DFT results

We ran DFT-PBEsol on LiIn2Ge (Fm-3m) (remark: without LO-TO splitting) and found that its highest zone-center phonon frequency is 215 cm-1.
We ran MACE-MPA-0 (machine-learned potential) on AlNbRu2 (P4/mmm) and found that its bulk modulus is 262 GPa.